Relaxed structures from a DFT study of a Si dangling bond (backed by one Ge, one O and one Si) near the interface of HfO2/SiO2 on Si0.5Ge0.5(001) strained to Si

They can include metastable forms and reference structures, such as a clean host or a free molecule. Learned potentials proposed many of the starting structures, and made any amorphous part.

A reaction's end (Ge40H5Hf33O130SSi82, net moment 1 μB), relaxed in r2SCAN:
291
Lattice="10.8885 0 0 0 10.8885 0 1.0953 -0.3708 38.3968" pbc="T T T"
O 2.868 2.727 0.003
O 8.335 8.101 0.053
Si 9.479 9.255 0.139
Si 4.051 3.844 0.16
Si 1.989 7.037 0.236
Si 4.059 9.417 0.221
Si 1.613 1.721 0.266
Si 7.231 6.949 0.346
Si 7.503 1.791 0.422
Si 9.139 3.598 0.431
Si 0.226 8.091 1.433
Si 2.854 0.071 1.488
Si 5.667 2.733 1.539
Ge 5.623 8.208 1.53
Si 8.495 0.027 1.566
Si 3.044 5.471 1.571
Ge 0.092 2.777 1.674
Si 8.329 5.39 1.677
Si 4.277 1.359 2.901
Si 9.787 6.77 2.927
Ge 1.565 9.495 2.88
Ge 7.039 9.582 2.939
Ge 1.575 4.177 2.971
Ge 4.338 6.819 3.021
Ge 9.772 1.296 3.104
Ge 6.952 4.067 3.062
Si 5.609 0.005 4.339
Si 2.941 2.725 4.295
Si 8.412 8.15 4.286
Si 8.382 2.712 4.418
Si 0.194 5.468 4.4
Si 2.948 8.203 4.353
Ge 0.281 10.817 4.447
Ge 5.656 5.465 4.489
Ge 1.595 6.821 5.749
Ge 7.004 1.333 5.759
Ge 1.643 1.39 5.79
Ge 4.216 4.066 5.791
Si 9.752 4.073 5.784
Ge 7.096 6.852 5.809
Si 4.304 9.53 5.768
Ge 9.701 9.479 5.785
Si 2.984 0.004 7.177
Si 8.383 0.001 7.178
Ge 5.644 2.716 7.185
Si 11.087 2.703 7.181
Si 8.42 5.426 7.183
Si 2.928 5.481 7.188
Ge 0.211 8.137 7.208
Si 5.659 8.179 7.181
Si 9.732 1.335 8.57
Ge 4.293 1.361 8.627
Ge 1.587 4.084 8.558
Ge 7.033 4.09 8.593
Si 4.316 6.796 8.557
Ge 9.71 6.787 8.633
Ge 7.058 9.521 8.593
Ge 1.596 9.551 8.573
Si 2.992 8.177 9.927
Si 11.027 -0.071 9.97
Ge 5.707 0.007 10.041
Si 8.377 2.675 9.972
Si 2.978 2.792 9.997
Si 5.63 5.436 9.977
Ge 11.096 5.412 10.031
Si 8.417 8.192 10.062
Ge 1.575 1.334 11.208
Ge 1.659 6.818 11.324
Si 4.359 4.092 11.441
Ge 9.65 4.052 11.41
Ge 6.996 6.794 11.374
Ge 4.324 9.5 11.407
Ge 7.093 1.345 11.502
Si 9.806 9.446 11.488
Si 2.957 0.088 12.642
Ge 11.061 2.582 12.679
Si 8.296 5.443 12.814
Si 3.016 5.506 12.785
Si 8.413 -0.117 12.903
Si 5.677 2.727 12.89
Ge 5.703 8.161 12.904
Si 0.435 7.92 13.094
Ge 1.568 4.046 13.926
H 1.352 6.965 13.927
Ge 1.656 9.676 14.082
Si 4.264 1.327 14.159
Si 9.614 6.77 14.221
Ge 9.739 1.276 14.259
Ge 6.976 4.131 14.346
Ge 4.195 6.928 14.365
Ge 7.065 9.517 14.467
Si 10.914 5.166 15.288
Si 2.634 2.527 15.374
Si 0.542 0.219 15.542
Si 8.72 2.968 15.521
Si 5.125 10.486 15.524
Si 3.31 8.888 15.584
Si 5.802 5.788 15.67
Si 8.22 7.815 15.806
O 1.545 1.444 15.932
O 9.899 4.038 15.98
H 2.492 5.702 15.987
O 6.986 6.805 16.15
S 1.396 6.173 16.604
O 3.07 3.304 16.735
H 5.417 0.105 16.896
O 8.172 2.206 16.856
O 11.215 10.306 16.957
O 5.061 5.41 17.07
O 2.601 8.873 17.093
O 8.937 8.061 17.27
Si 1.3 9.416 17.925
O 6.456 3.563 18.214
Si 2.586 3.334 18.288
O 10.055 5.899 18.324
Si 7.839 2.732 18.351
O 1.039 3.84 18.47
Si 5.283 4.645 18.47
Si 9.813 7.496 18.528
O 11.236 8.265 18.559
O 2.73 1.843 18.879
O 9.199 3.485 18.852
O 3.801 4.189 18.979
Si 10.505 4.471 18.992
O 1.904 10.256 19.163
O 7.421 1.522 19.312
O 5.923 5.572 19.636
Si 2.091 0.788 19.909
O 9.024 7.736 19.957
O 0.617 1.377 20.28
O 6.7 10.082 20.321
Si 7.558 0.562 20.591
O 10.726 4.759 20.558
O 9.166 0.308 20.734
Si 6.387 5.202 21.146
O 2.978 0.622 21.243
Si 10.408 1.077 21.4
O 7.836 4.554 21.419
Si 9.215 8.004 21.551
Hf 6.014 8.82 21.65
O 5.293 4.165 21.785
O 6.388 6.679 21.84
O 10.38 8.974 21.907
O 7.12 1.209 21.998
O 3.27 5.778 22
Hf 9.726 4.487 22.169
O 4.159 8.255 22.223
O 10.03 2.444 22.261
O 9.34 6.6 22.416
O 7.874 8.582 22.382
O 2.857 3.166 22.527
Si 3.899 4.386 22.539
O 1.561 7.715 22.484
O 11.037 0.299 22.678
Si 3.025 7.205 22.705
O 5.41 10.297 22.916
Hf 3.167 1.058 23.155
O 11.305 4.836 23.483
Hf 0.701 9.253 23.454
O 2.592 9.973 23.631
Hf 7.596 6.655 23.662
Hf 6.596 0.864 23.882
O 4.928 1.986 23.931
O 1.593 1.828 24.078
O 3.851 4.627 24.194
O 6.483 5.029 24.151
Hf 10.442 1.555 24.304
O 8.872 4.883 24.286
O 8.417 2 24.354
O 3.358 7.228 24.381
O 5.895 7.635 24.371
Hf 1.856 3.846 24.511
Hf 4.451 9.209 24.456
O 11.474 7.845 24.991
Hf 10.444 6.05 25.067
O 8.742 7.468 25.12
O 10.644 10.612 25.07
O 6.234 10.161 25.23
Hf 7.516 3.626 25.346
Hf 5.057 5.945 25.318
O 3.732 0.359 25.388
O 11.01 3.095 25.598
O 1.393 5.499 25.804
O 6.596 1.683 25.895
Hf 4.562 2.218 26.069
O 2.732 3.024 26.234
O 5.604 4.03 26.263
Hf 2.17 7.334 26.338
O 3.732 8.789 26.361
O 6.717 6.283 26.657
O 3.775 6.041 26.84
O 9.803 6.007 26.942
O 8.616 9.78 26.859
Hf 6.829 -0.237 27.096
Hf 8.313 7.598 27.116
Hf 10.535 10.428 27.121
O 1.47 0.786 27.177
O 8.014 3.768 27.239
O 1.295 9.13 27.2
Hf 3.034 10.486 27.235
O 9.94 1.462 27.362
Hf 0.955 2.726 27.489
O 4.709 0.891 27.688
O 6.511 8.818 27.888
Hf 6.526 4.922 28.223
O 1.96 6.915 28.403
O 9.988 7.956 28.354
O 7.287 1.138 28.529
O 10.407 3.923 28.534
O 2.259 3.802 28.649
Hf 8.894 2.504 28.707
O 4.924 3.663 28.775
Hf 3.391 5.485 28.819
O 8.038 6.18 28.881
Hf 9.97 5.863 29.081
O 5.241 6.389 29.178
O 2.786 9.73 29.195
O 10.638 10.344 29.206
Hf 0.849 8.52 29.308
Hf 5.62 1.886 29.537
O 0.948 1.875 29.675
O 7.317 3.477 29.735
Hf 5.788 8.327 29.719
O 5.432 10.482 29.988
O 3.752 1.509 30.228
O 11.086 6.943 30.444
Hf 2.383 2.975 30.525
O 9.301 1.889 30.602
O 2.934 5.118 30.709
O 7.404 8.2 30.698
Hf 3.629 10.363 30.846
Hf 10.922 0.498 30.913
O 9.556 4.672 31.066
O 4.421 8.467 31.212
O 0.938 9.366 31.217
O 5.872 2.511 31.568
Hf 7.951 3.248 31.723
O 1.969 0.859 31.929
O 1.078 3.694 31.972
Si 10.598 4.505 32.279
Si 7.732 8.406 32.266
O 3.522 3.382 32.4
O 7.099 4.933 32.404
O 9.192 7.847 32.537
Hf 11.185 7.871 32.47
O 9.902 0.096 32.602
O 2.414 7.215 32.587
O 7.48 9.956 32.63
Si 4.853 2.604 32.843
Hf 2.533 5.187 32.782
O 11.254 5.814 32.949
O 7.825 1.708 32.954
O 3.238 9.839 33.022
O 6.521 7.594 33.086
Si 8.427 0.247 33.242
O 4.285 1.119 33.213
Si 2.772 0.476 33.315
O 4.747 5.945 33.268
Hf 4.078 7.952 33.282
O 9.785 3.577 33.376
Si 6.397 5.941 33.419
O 5.462 3.322 34.176
O 11.221 8.718 34.263
O 1.948 0.773 34.634
O 2.461 5.192 34.744
O 7.208 5.84 34.833
O 8.284 0.06 34.865
Si 10.006 3.427 35.038
O 3.44 7.611 35.141
O 11.53 2.873 35.387
O 8.808 2.506 35.575
O 9.671 4.91 35.569
O 9.284 7.463 35.574
O 3.509 2.54 35.653
Si 5.136 2.795 35.701
Si 10.783 8.132 35.694
O 6.216 1.562 35.834
Si 1.98 1.95 35.759
Si 8.519 6.049 35.784
Si 2.467 6.445 35.763
Si 7.829 1.237 35.873
O 11.849 6.971 36.057
O 10.847 9.21 36.942
O 5.475 3.79 36.952
O 1.897 1.244 37.216
O 2.897 5.87 37.224
O 7.919 5.947 37.291
O 8.164 0.77 37.373
H 5.762 9.595 37.376
H 10.712 3.648 37.497
O 4.037 7.925 38.2

A reaction's end (Ge40H5Hf33O130SSi82, net moment 1 μB), relaxed in r2SCAN:
291
Lattice="10.8885 0 0 0 10.8885 0 1.0953 -0.3708 38.3968" pbc="T T T"
O 8.329 8.105 0.045
Si 9.474 9.255 0.146
Si 4.046 3.844 0.167
Si 1.984 7.039 0.248
Si 4.05 9.419 0.231
Si 1.607 1.724 0.27
Si 7.226 6.952 0.35
Si 7.497 1.793 0.432
Si 9.13 3.6 0.438
Si 0.216 8.092 1.443
Si 2.843 0.074 1.495
Si 5.657 2.734 1.546
Ge 5.617 8.209 1.534
Si 8.49 0.027 1.572
Si 3.04 5.471 1.58
Ge 0.086 2.779 1.676
Si 8.32 5.393 1.682
Si 4.265 1.363 2.909
Si 9.774 6.772 2.937
Ge 1.553 9.501 2.889
Ge 7.032 9.585 2.945
Ge 1.565 4.178 2.979
Ge 4.334 6.823 3.031
Ge 9.766 1.301 3.11
Ge 6.941 4.073 3.068
Si 5.595 0.005 4.34
Si 2.929 2.726 4.304
Si 8.4 8.151 4.295
Si 8.37 2.715 4.418
Si 0.181 5.469 4.406
Si 2.937 8.206 4.354
Ge 5.649 5.47 4.502
Ge 0.27 10.823 4.458
Ge 6.989 1.337 5.758
Ge 1.63 1.396 5.81
Ge 4.2 4.073 5.799
Si 9.733 4.078 5.79
Ge 1.584 6.824 5.753
Ge 7.083 6.862 5.831
Si 4.286 9.535 5.772
Ge 9.687 9.484 5.793
Si 2.973 0.001 7.189
Si 8.361 0.003 7.173
Ge 5.626 2.719 7.18
Si 11.064 2.714 7.188
Si 8.41 5.428 7.197
Si 2.911 5.484 7.194
Ge 11.088 8.139 7.206
Si 5.623 8.183 7.191
Si 9.702 1.347 8.563
Ge 4.279 1.37 8.633
Ge 1.561 4.098 8.57
Ge 7.009 4.095 8.596
Si 4.282 6.804 8.578
Ge 9.71 6.79 8.644
Ge 1.589 9.537 8.585
Ge 7.026 9.529 8.588
Si 11.005 -0.058 9.929
Ge 5.687 0.02 10.038
Si 8.348 2.678 9.961
Si 2.951 2.796 9.986
Si 5.6 5.434 9.976
Si 2.966 8.166 9.965
Si 8.37 8.181 10.021
Ge 11.093 5.428 10.056
Ge 1.56 1.319 11.195
Si 4.309 4.106 11.439
Ge 9.623 4.056 11.393
Ge 6.977 6.791 11.374
Ge 1.606 6.855 11.419
Ge 4.304 9.516 11.41
Si 9.688 9.53 11.43
Ge 7.05 1.381 11.51
Si 2.926 0.077 12.646
Ge 11.019 2.563 12.636
Si 8.289 5.435 12.803
Si 3.003 5.517 12.799
Si 11.059 8.189 12.793
Si 8.354 -0.088 12.899
Si 5.612 2.744 12.871
Ge 5.693 8.187 12.888
Ge 1.593 3.97 13.888
Si 9.652 6.838 14.128
Ge 1.608 9.616 14.05
Si 4.239 1.32 14.154
Ge 9.727 1.264 14.248
Ge 6.943 4.118 14.322
Ge 4.232 6.923 14.365
Ge 7.062 9.516 14.478
Si 10.806 5.073 15.062
Si 2.636 2.494 15.366
Si 0.527 0.2 15.52
Si 8.67 2.944 15.478
H 2.288 6.37 15.544
Si 3.296 8.879 15.535
Si 5.086 10.469 15.491
Si 5.831 5.781 15.659
Si 8.26 7.817 15.769
O 1.54 1.417 15.925
O 9.826 4.071 15.923
O 7.054 6.771 16.105
S 1.41 6 16.533
H 0.913 7.239 16.643
O 3.036 3.326 16.717
O 8.172 2.204 16.846
H 5.344 0.057 16.881
O 2.515 8.775 17.031
O 11.199 10.318 16.963
O 5.093 5.438 17.076
O 8.971 8.041 17.25
Si 1.3 9.436 17.912
O 6.462 3.561 18.212
Si 7.846 2.732 18.338
Si 2.603 3.333 18.281
O 10.148 5.907 18.299
O 1.059 3.872 18.448
Si 5.302 4.656 18.465
Si 9.822 7.493 18.525
O 11.253 8.262 18.54
O 9.206 3.503 18.824
O 2.739 1.85 18.882
O 3.815 4.196 18.961
Si 10.517 4.466 18.998
O 1.959 10.257 19.127
O 7.444 1.528 19.314
O 5.938 5.57 19.64
Si 2.113 0.781 19.906
O 9.039 7.713 19.95
O 0.627 1.345 20.269
O 6.709 10.081 20.318
Si 7.569 0.56 20.589
O 10.73 4.747 20.559
O 9.176 0.296 20.732
O 2.992 0.611 21.24
Si 6.402 5.196 21.151
Si 10.419 1.061 21.398
O 7.849 4.543 21.416
Si 9.231 7.993 21.549
Hf 6.027 8.818 21.652
O 5.307 4.159 21.785
O 6.408 6.675 21.842
O 10.404 8.959 21.887
O 7.132 1.205 21.996
O 3.284 5.769 21.998
Hf 9.733 4.474 22.181
O 4.173 8.246 22.208
O 10.048 2.433 22.251
O 9.352 6.591 22.412
O 7.894 8.58 22.375
O 2.873 3.156 22.524
Si 3.912 4.378 22.541
O 1.577 7.705 22.48
O 11.045 0.285 22.678
Si 3.042 7.198 22.702
O 5.421 10.292 22.916
Hf 3.183 1.05 23.159
O 11.318 4.827 23.482
Hf 0.715 9.241 23.451
O 2.603 9.963 23.625
Hf 7.61 6.653 23.666
Hf 6.609 0.86 23.883
O 4.941 1.98 23.93
O 1.605 1.819 24.073
O 6.497 5.026 24.149
O 3.863 4.621 24.194
Hf 10.456 1.544 24.309
O 8.432 1.996 24.349
O 8.885 4.877 24.282
O 3.376 7.224 24.376
O 5.909 7.634 24.368
Hf 1.868 3.837 24.514
Hf 4.463 9.206 24.46
O 11.489 7.837 24.987
Hf 10.457 6.043 25.071
O 8.758 7.464 25.121
O 10.657 10.601 25.069
O 6.246 10.158 25.231
Hf 7.527 3.62 25.348
Hf 5.07 5.94 25.318
O 3.742 0.352 25.382
O 11.024 3.087 25.597
O 1.408 5.492 25.802
O 6.611 1.68 25.892
Hf 4.575 2.211 26.072
O 2.745 3.015 26.232
O 5.615 4.025 26.258
Hf 2.184 7.327 26.342
O 3.745 8.784 26.361
O 6.73 6.277 26.653
O 3.788 6.036 26.838
O 9.817 6.002 26.942
O 8.626 9.775 26.859
Hf 6.839 -0.242 27.101
Hf 8.325 7.593 27.12
Hf 10.545 10.421 27.126
O 1.48 0.779 27.173
O 8.026 3.764 27.237
O 1.307 9.123 27.199
Hf 3.043 10.479 27.239
O 9.95 1.456 27.36
Hf 0.966 2.718 27.495
O 4.722 0.881 27.684
O 6.522 8.812 27.888
Hf 6.539 4.919 28.225
O 1.975 6.911 28.402
O 10 7.952 28.353
O 7.298 1.135 28.528
O 10.418 3.918 28.532
O 2.272 3.796 28.648
Hf 8.906 2.498 28.71
O 4.937 3.657 28.769
Hf 3.404 5.478 28.823
O 8.049 6.179 28.879
Hf 9.982 5.857 29.087
O 5.254 6.383 29.177
O 2.796 9.729 29.196
O 10.649 10.339 29.206
Hf 0.861 8.515 29.313
Hf 5.632 1.882 29.542
O 0.957 1.87 29.67
O 7.33 3.475 29.734
Hf 5.796 8.323 29.722
O 5.444 10.482 29.988
O 3.761 1.507 30.222
O 11.099 6.937 30.442
Hf 2.39 2.971 30.529
O 9.312 1.886 30.601
O 2.943 5.112 30.708
O 7.412 8.197 30.698
Hf 3.64 10.363 30.849
Hf 10.932 0.493 30.917
O 9.567 4.672 31.061
O 4.429 8.466 31.211
O 0.944 9.362 31.218
O 5.879 2.512 31.567
Hf 7.96 3.247 31.729
O 1.977 0.858 31.925
O 1.084 3.69 31.972
Si 10.605 4.504 32.28
Si 7.74 8.401 32.268
O 3.528 3.378 32.399
O 7.104 4.931 32.402
O 9.201 7.839 32.532
Hf 11.193 7.869 32.479
O 9.909 0.094 32.602
O 2.422 7.212 32.587
O 7.491 9.95 32.631
Si 4.86 2.602 32.845
Hf 2.542 5.184 32.789
O 7.83 1.702 32.947
O 11.263 5.812 32.949
O 3.241 9.836 33.019
O 6.527 7.59 33.084
Si 8.434 0.244 33.246
O 4.292 1.114 33.203
Si 2.778 0.475 33.315
O 4.752 5.942 33.266
Hf 4.083 7.95 33.289
O 9.785 3.577 33.371
Si 6.402 5.937 33.42
O 5.467 3.319 34.177
O 11.222 8.72 34.265
O 1.951 0.773 34.63
O 2.469 5.193 34.746
O 7.212 5.837 34.832
O 8.287 0.061 34.867
Si 10.008 3.426 35.039
O 3.444 7.609 35.141
O 11.533 2.872 35.379
O 3.51 2.538 35.644
O 8.806 2.506 35.567
O 9.674 4.912 35.564
O 9.285 7.463 35.568
Si 5.138 2.794 35.706
Si 10.783 8.133 35.699
O 6.217 1.559 35.83
Si 1.982 1.948 35.759
Si 8.521 6.049 35.788
Si 2.47 6.444 35.771
Si 7.83 1.237 35.878
O 11.849 6.969 36.048
O 10.849 9.208 36.945
O 5.475 3.788 36.955
O 1.895 1.244 37.214
O 2.894 5.873 37.231
O 7.92 5.946 37.291
O 8.166 0.775 37.376
H 5.751 9.598 37.385
H 10.696 3.644 37.498
O 4.027 7.928 38.204
O 3.956 2.358 38.392

A reaction's end (Ge40H5Hf33O130SSi82, net moment 1 μB), relaxed in r2SCAN:
291
Lattice="10.8885 0 0 0 10.8885 0 1.0953 -0.3708 38.3968" pbc="T T T"
O 2.828 2.737 0.005
O 8.29 8.115 0.048
Si 9.444 9.258 0.129
Si 4.017 3.847 0.156
Si 1.948 7.033 0.231
Si 4.009 9.421 0.203
Si 1.577 1.724 0.259
Si 7.194 6.952 0.331
Si 7.466 1.792 0.416
Si 9.097 3.601 0.42
Si 0.18 8.089 1.425
Si 2.81 0.073 1.478
Si 5.626 2.733 1.531
Ge 5.575 8.209 1.505
Si 8.455 0.028 1.558
Si 3.005 5.473 1.569
Ge 0.048 2.778 1.659
Si 8.286 5.393 1.664
Si 4.227 1.364 2.888
Si 9.736 6.773 2.914
Ge 1.513 9.501 2.866
Ge 6.984 9.586 2.914
Ge 6.904 4.076 3.049
Ge 1.524 4.179 2.955
Ge 4.294 6.831 3.01
Ge 9.725 1.305 3.093
Si 5.553 0.006 4.318
Si 2.884 2.725 4.28
Si 2.893 8.208 4.34
Si 8.349 8.151 4.263
Si 8.329 2.719 4.405
Si 0.139 5.469 4.383
Ge 0.227 10.821 4.437
Ge 5.606 5.472 4.48
Ge 6.944 1.336 5.732
Ge 1.538 6.821 5.728
Ge 1.584 1.396 5.781
Ge 4.155 4.074 5.766
Si 9.694 4.083 5.769
Ge 7.039 6.865 5.801
Si 4.244 9.54 5.75
Ge 9.633 9.482 5.755
Si 8.313 0.001 7.149
Si 2.921 0.005 7.17
Ge 5.58 2.72 7.154
Si 11.028 2.717 7.167
Si 8.367 5.438 7.174
Si 2.865 5.479 7.171
Ge 11.029 8.136 7.173
Si 5.586 8.188 7.167
Si 9.659 1.345 8.527
Si 4.24 6.802 8.539
Ge 1.518 9.537 8.542
Ge 4.232 1.375 8.604
Ge 1.524 4.095 8.555
Ge 6.961 4.101 8.555
Ge 9.669 6.79 8.626
Ge 6.981 9.532 8.57
Si 10.961 -0.049 9.915
Si 8.301 2.683 9.924
Si 5.564 5.441 9.948
Si 2.89 8.157 9.915
Ge 5.634 0.027 10.031
Si 2.915 2.796 9.992
Si 8.326 8.186 10.02
Ge 11.059 5.427 10.053
Ge 1.508 1.321 11.18
Ge 6.923 6.792 11.345
Ge 4.214 9.506 11.339
Ge 9.581 4.044 11.358
Si 4.28 4.127 11.426
Ge 1.575 6.855 11.407
Si 9.658 9.537 11.419
Ge 7.004 1.406 11.474
Si 2.858 0.058 12.651
Ge 10.984 2.564 12.651
Si 8.267 5.447 12.783
Si 2.969 5.521 12.817
Ge 5.585 8.175 12.826
Si 11.02 8.167 12.787
Si 8.276 -0.066 12.874
Si 5.605 2.777 12.876
Ge 1.522 4.005 13.883
Si 4.209 1.321 14.104
Si 9.617 6.817 14.108
Ge 1.558 9.579 14.063
Ge 9.693 1.249 14.238
Ge 6.955 4.156 14.328
Ge 6.954 9.46 14.346
Ge 4.204 6.912 14.376
Si 10.874 5.184 15.169
Si 2.595 2.498 15.33
Si 5.061 10.464 15.436
Si 8.703 2.978 15.492
Si 0.486 0.169 15.557
Si 3.256 8.846 15.553
H 9.373 9.259 15.616
Si 5.951 5.921 15.663
Si 8.453 8.042 15.782
O 1.513 1.408 15.869
O 9.845 4.101 15.902
O 7.124 6.968 15.989
H 2.377 5.43 16.309
S 1.352 6.296 16.369
O 3.076 3.29 16.674
H 5.367 0.069 16.81
O 8.222 2.213 16.847
O 11.236 10.354 17.027
O 5.234 5.505 17.072
O 2.584 8.878 17.076
O 8.895 7.897 17.401
Si 1.312 9.421 17.958
O 6.585 3.61 18.23
Si 2.678 3.326 18.253
Si 7.938 2.729 18.358
O 1.158 3.894 18.439
Si 5.404 4.687 18.448
O 10.151 5.865 18.447
Si 9.853 7.452 18.596
O 11.264 8.266 18.594
O 9.33 3.423 18.849
O 2.8 1.841 18.86
O 3.915 4.184 18.889
Si 10.614 4.434 19.034
O 1.96 10.254 19.183
O 7.491 1.523 19.316
O 5.976 5.592 19.662
Si 2.16 0.796 19.906
O 9.084 7.704 20.037
O 0.693 1.404 20.286
O 6.787 10.074 20.335
Si 7.636 0.561 20.596
O 10.84 4.645 20.612
O 9.246 0.314 20.74
O 3.056 0.636 21.235
Si 6.444 5.195 21.163
Si 10.488 1.081 21.407
O 7.897 4.546 21.419
Si 9.265 7.988 21.614
Hf 6.08 8.807 21.65
O 5.344 4.158 21.794
O 6.446 6.664 21.873
O 7.189 1.204 22.003
O 3.319 5.771 22.009
O 10.406 8.983 21.975
Hf 9.777 4.471 22.192
O 4.225 8.242 22.239
O 10.081 2.425 22.292
O 7.916 8.563 22.433
O 2.901 3.162 22.53
Si 3.948 4.378 22.547
O 9.405 6.584 22.476
O 1.618 7.721 22.481
O 11.143 0.305 22.674
Si 3.078 7.2 22.711
O 5.482 10.277 22.917
Hf 3.211 1.057 23.154
O 11.35 4.83 23.505
Hf 0.766 9.253 23.473
O 2.662 9.97 23.63
Hf 7.636 6.64 23.696
Hf 6.648 0.855 23.882
O 4.973 1.969 23.929
O 1.65 1.829 24.101
O 3.897 4.613 24.204
O 6.524 5.008 24.169
Hf 10.495 1.549 24.308
O 8.914 4.865 24.317
O 8.466 1.985 24.373
O 3.402 7.217 24.388
O 5.939 7.617 24.405
Hf 1.903 3.843 24.528
Hf 4.506 9.198 24.459
O 11.525 7.837 24.999
Hf 10.485 6.046 25.079
O 8.786 7.462 25.145
O 10.69 10.602 25.07
O 6.276 10.154 25.237
Hf 5.096 5.929 25.334
O 3.773 0.356 25.402
Hf 7.559 3.61 25.364
O 11.05 3.085 25.608
O 1.433 5.492 25.822
O 6.634 1.673 25.902
Hf 4.6 2.207 26.072
O 2.774 3.021 26.252
O 5.644 4.018 26.283
Hf 2.213 7.328 26.349
O 3.77 8.785 26.365
O 6.756 6.271 26.671
O 3.814 6.034 26.853
O 8.654 9.772 26.869
O 9.843 5.998 26.956
Hf 6.871 -0.242 27.101
Hf 8.348 7.589 27.133
Hf 10.572 10.422 27.125
O 1.503 0.779 27.182
O 1.331 9.123 27.208
Hf 3.071 10.482 27.239
O 8.049 3.759 27.257
O 9.971 1.453 27.368
Hf 0.987 2.717 27.496
O 4.741 0.892 27.7
O 6.541 8.815 27.895
Hf 6.558 4.914 28.236
O 1.998 6.911 28.414
O 10.021 7.947 28.367
O 7.317 1.128 28.54
O 10.439 3.91 28.546
Hf 8.927 2.492 28.716
O 2.284 3.796 28.66
O 4.949 3.665 28.794
Hf 3.425 5.473 28.829
O 8.072 6.169 28.894
Hf 10.003 5.851 29.088
O 5.271 6.385 29.19
O 2.817 9.724 29.202
O 10.668 10.336 29.209
Hf 0.882 8.511 29.314
Hf 5.644 1.878 29.541
O 0.969 1.864 29.68
O 7.341 3.462 29.743
Hf 5.806 8.325 29.72
O 5.455 10.481 30
O 3.773 1.505 30.234
Hf 2.401 2.966 30.531
O 11.117 6.933 30.453
O 9.325 1.881 30.614
O 2.952 5.113 30.718
O 7.422 8.195 30.696
Hf 10.942 0.488 30.918
Hf 3.651 10.361 30.852
O 9.571 4.667 31.067
O 4.44 8.463 31.221
O 0.958 9.359 31.223
O 5.887 2.504 31.575
Hf 7.968 3.238 31.727
O 1.987 0.853 31.931
O 1.09 3.687 31.977
Si 10.611 4.5 32.281
Si 7.745 8.395 32.265
O 3.531 3.373 32.405
O 7.106 4.924 32.398
O 9.203 7.833 32.537
Hf 11.196 7.863 32.467
O 9.916 0.083 32.606
O 2.423 7.21 32.591
O 7.494 9.944 32.633
Si 4.864 2.598 32.844
Hf 2.544 5.181 32.782
O 7.837 1.697 32.958
O 11.264 5.807 32.956
O 3.252 9.833 33.031
O 6.53 7.584 33.08
Si 8.44 0.236 33.242
O 4.297 1.115 33.223
Si 2.785 0.47 33.318
O 4.752 5.937 33.264
Hf 4.088 7.946 33.283
O 9.788 3.572 33.373
Si 6.401 5.931 33.409
O 5.465 3.323 34.178
O 11.223 8.717 34.261
O 1.948 0.768 34.629
O 2.465 5.183 34.745
O 7.207 5.829 34.825
O 8.286 0.052 34.866
Si 10.002 3.422 35.034
O 3.447 7.601 35.145
O 11.525 2.87 35.383
O 8.802 2.503 35.573
O 9.669 4.906 35.567
O 9.282 7.457 35.568
Si 1.973 1.946 35.75
O 3.503 2.533 35.652
Si 5.129 2.792 35.697
Si 10.78 8.129 35.686
O 6.209 1.559 35.83
Si 8.515 6.044 35.774
Si 2.465 6.439 35.758
Si 7.821 1.233 35.864
O 11.848 6.971 36.054
O 10.829 9.206 36.937
O 5.458 3.785 36.953
O 1.875 1.24 37.207
O 2.879 5.857 37.224
O 7.904 5.943 37.277
O 8.145 0.765 37.368
H 5.704 9.599 37.355
H 10.672 3.65 37.487
O 3.979 7.933 38.196
